Calculated properties

Calculations on ZnCa$_2$Si$_3$(010) (Fmmm) (terminated by 2 Ca over ZnSi$_3$) with r²SCAN yield a work function of 3.38 eV.
With r²SCAN, we obtain for an isolated Zr impurity in Ti$_5$Si (R32) (remark: it replaces Ti) a solution enthalpy at the solid solubility limit of 0.53 eV and a ΔV on adding the solute of 6.2 Å³ per solute atom.
With r²SCAN, we obtain for the Ge$_\text{Y}$–Si$_\text{Y}$ center in cubic yttrium oxide a (+3/+2) level relative to the valence band maximum of -0.10 eV, a (+2/0) level relative to the valence band maximum of 2.57 eV and a (0/−2) level relative to the valence band maximum of 4.18 eV.
With r2SCAN+rVV10 with HSE06 band edges, we obtain for Co$_\text{In}$ in In$_2$Ag$_2$TeSe$_3$ (C2) a zero-phonon line energy E$_{ZPL}$ for capture of an electron by the defect with charge 0 of 0.51 eV, a structural relaxation energy after a defect of charge 0 captures an electron of 0.11 eV, a PL band maximum ħω_max for radiative capture of a CBM electron in charge state 0 of 0.41 eV and a free-to-bound emission linewidth at 300 K (electron capture in charge state 0) of 0.18 eV.
Calculations on Cl$_\text{O}$ in Ti$_2$Ca$_3$O$_7$ (Cmc2$_1$) (crystallographic site 8b, atomic coordinates (0.2, 0.19, 0.52)) with HSE yield a (+1/0) level relative to the valence band maximum of 4.06 eV and a (+1/0) level's depth below the conduction band minimum of 0.00 eV.
Calculations on V$_\text{O}$ in ordered Ge$_{0.25}$Si$_{0.75}$O$_2$ (P3$_2$21) (Wyckoff 6c, x = 0.21, y = 0.64, z = 0.8, in the chemical potential limit that most favors the defect) with r2SCAN with HSE06 band edges (remark: further charges may be stable) yield a defect formation energy with E$_F$ halfway between the VBM and CBM of 2.89 eV.
Measurements on SnO2 (P42/mnm) find an electron affinity of 4.8 eV. Calculations on pyrite-type tin dioxide(110) (Pa-3) (terminated by O over Sn$_2$O$_2$, from the bulk band edges) with r²SCAN yield a CBM depth below vacuum of 5.93 eV.
Calculations on a (100)-oriented surface of Cs$_2$CrO$_4$ (cesium chromate) (Pnma) (terminated by Cs over 2 O, O, Cr and O) with r²SCAN yield an E$_{surf}$ of 0.30 J/m^2.
With r2SCAN with HSE06 band edges, we obtain for N$_\text{O}$ in TiZr$_3$Sr$_4$O$_{12}$ (P-1) (Wyckoff position 2i (0.24, 0.73, 0.53)) a no. of unpaired e⁻ (charge +3) of 0.00, a no. of unpaired e⁻ (charge +2) of 1, a no. of unpaired e⁻ (charge +1) of 0.00 and a no. of unpaired e⁻ (charge -1) of 0.00.
With HSE, we obtain for a substitutionally disordered alloy of MgCr$_{0.75}$Mo$_{0.25}$O$_4$ (C2/m) an energy gap to the conduction band edge at the zone-boundary point k = (1, 0, −0.5) of 3.97 eV, an energy of the lowest conduction band near the k-point (0.27, 0, −0.31) above the valence-band top of 3.98 eV, an energy of the lowest conduction band near the k-point (0.81, 0, 0.23) above the valence-band top of 4.01 eV and an energy gap to the conduction band edge at the zone-boundary point k = (1, 0, 0) of 4.04 eV.
With HSE, we obtain for a (023)-oriented surface of karrooite (magnesium dititanate) (terminated by O over O and O, from the bulk band edges) an IP of 8.21 eV.
With HSE, we obtain for V$_\text{Mg}$ in MgCa$_2$BaSi$_2$O$_8$ (P-3) a (−1/−2) level relative to the valence band maximum of 1.10 eV and a (−1/−2) level's depth below the conduction band minimum of 5.83 eV.
Calculations on CuRb$_2$Br$_2$Cl$_2$(110) (Cmce) (terminated by half a layer of Cl over half a layer of Br, half a layer of Rb, half a layer of Cu, half a layer of Rb, half a layer of Br, half a layer of Cl and Cl) with r2SCAN+rVV10 yield an E$_{surf}$ of 0.28 J/m^2.
Calculations on Cl$_\text{S}$ in ordered BeSe$_{0.5}$S$_{0.5}$ (I-42d) (in the growth regime where the defect forms most readily) with r2SCAN with HSE06 band edges yield a defect formation energy with E$_F$ halfway between the VBM and CBM of 0.83 eV.
With r²SCAN, we obtain for Pd$_4$Zr$_3$(11-20) (R-3) (terminated by 2 Pd over Zr) a work function of 4.24 eV.
Calculations on Al$_6$C$_3$N$_2$ (R-3m) with r²SCAN yield a computed band gap of 0.00 eV.
Calculations on V$_\text{As}$ in ZnBeGe$_2$As$_4$ (I-4) (in the growth regime where the defect forms most readily) with r2SCAN with HSE06 band edges (remark: further charges may be stable) yield a charge-state 0 formation energy (E$_F$ at the VB maximum) of 1.91 eV, a charge-state -1 formation energy (E$_F$ at the VB maximum) of 2.42 eV, a charge-state -2 formation energy (E$_F$ at the VB maximum) of 4.02 eV and a charge-state -3 formation energy (E$_F$ at the VB maximum) of 5.29 eV.
Calculations on vanadium on the Cu site in CdCuAgSiS$_4$ (I-4) with r2SCAN with HSE06 band edges yield a no. of unpaired e⁻ (charge +2) of 2, a no. of unpaired e⁻ (charge +1) of 3 and a no. of unpaired e⁻ (charge 0) of 4.
With r2SCAN with HSE06 band edges, we obtain for Mg6SnO8 (Fm-3m) (remark: The perfect crystal gains by a distortion that a defect or a carrier set off in another calculation, so it is probably unstable at 0 K, and these numbers are for the undistorted form) a p-type pinning energy E$_{pin}$(p) − E$_{VBM}$ of 2.40 eV and an n-type doping limit (E$_{CBM}$ − E$_F$) of 1.40 eV.
Calculations on HgP$_2$(0001) (R3m) (terminated by P over P and Hg, from the bulk band edges) with r2SCAN+rVV10 yield a CBM depth below vacuum of 4.73 eV.
Calculations on Ni$_9$Mg$_2$Ca(10-11) (R-3m) (terminated by half a layer of Ca over Ni) with r²SCAN yield an isotropic surface stress f (tensile positive) of 1.5 N/m.
Calculations on Mn$_\text{Li}$ in NbTaLi$_2$O$_6$ (R3) (3a site at x = 0, y = 0, z = 0, growth conditions giving the lowest defect formation energy) with r2SCAN with HSE06 band edges (remark: further charges may be stable) yield a charge-state +4 formation energy (E$_F$ at the VB maximum) of -10.03 eV, a charge-state +3 formation energy (E$_F$ at the VB maximum) of -9.42 eV, a charge-state +2 formation energy (E$_F$ at the VB maximum) of -6.72 eV and a charge-state +1 formation energy (E$_F$ at the VB maximum) of -3.82 eV.
With r²SCAN, we obtain for Fe$_3$Y$_4$B$_6$(100) (C2/m) (terminated by Fe over 2 B) a work function of 3.60 eV.
Calculations on interstitial S diffusion in θ-alumina (net charge 0) with HSE yield a migration energy (E$_m$) parallel to [0 1 0] of 0.02 eV.
Calculations on the (001) surface of Ba4P2O (I4/mmm) (ending in Ba over P) with r2SCAN+rVV10 yield a surface relaxation Δz of the outer Ba atoms (relative to the slab center, outward positive) of 0.03 Å.
Calculations on Zr$_\text{Bi}$ in BiHSe$_2$O$_6$ (Cc) (in the growth regime where the defect forms most readily) with r2SCAN+rVV10 with HSE06 band edges yield a charge-state +1 formation energy (E$_F$ at the VB maximum) of -1.02 eV, a charge-state 0 formation energy (E$_F$ at the VB maximum) of 1.80 eV and a charge-state -1 formation energy (E$_F$ at the VB maximum) of 4.21 eV.
Calculations on Cu$_2$Ca$_3$O$_5$(001) (Immm) (terminated by O over Ca) with r²SCAN yield an E$_{surf}$ of 0.91 J/m^2.
Calculations on Al$_\text{Ge}$ in BaGeTeO$_6$ (P312) (in the growth regime where the defect forms most readily) with r2SCAN with HSE06 band edges (remark: further charges may be stable) yield a charge-state +1 formation energy (E$_F$ at the VB maximum) of 1.35 eV, a charge-state 0 formation energy (E$_F$ at the VB maximum) of 1.08 eV and a charge-state -1 formation energy (E$_F$ at the VB maximum) of 3.00 eV.
Calculations on F$_\text{O}$ in titanite-type TaAlCaO$_5$ (4e site (0, 0.07, 0.25)) with r2SCAN with HSE06 band edges (remark: further charges may be stable) yield a no. of unpaired e⁻ (charge +1) of 0.00 and a no. of unpaired e⁻ (charge 0) of 1.
Calculations on Nd on Sr's site in SrZr4(AsO4)6 (R-3) with r2SCAN with HSE06 band edges (remark: 4f levels left out) yield a (+1/−1) level relative to the valence band maximum of 3.98 eV and a (+1/−1) level's depth below the conduction band minimum of 2.43 eV.
Calculations on Pd$_5$Sc$_6$Ge(011) (Immm) (terminated by half a layer of Ge over Sc) with r²SCAN yield an E$_{surf}$ of 1.51 J/m^2.
Calculations on CoBa$_2$B$_6$O$_{12}$(01-12) (R-3) (terminated by O (out of BO) over Ba, B (out of BO) and O, from the bulk band edges) with HSE yield a CBM depth below vacuum of 1.32 eV.